DFT results

* Pd5Zr (Cmmm): DFT (PBEsol) atomic volume 15 A^3/atom
* AlCd4InSi2Sr2 (C2), under 0.5 GPa: DFT (PBEsol) atomic volume 23 A^3/atom
* MoPt4 (I4/m): PET-OMat-S (machine-learned potential) atomic volume 15 A^3/atom
* Ni3SiZn2 (R-3m): r2SCAN meta-GGA atomic volume 12 A^3/atom